First-principles data

formula; space group; case; theory; result
FrRb2TaTe4; P-42c; 33% unlike-species pairs, P222 ordering; HSE06; formation energy from the elements -0.89 eV/atom
Pt7Pd2; P-62m; -; PET-OMat-S (machine-learned potential); compression modulus 218 GPa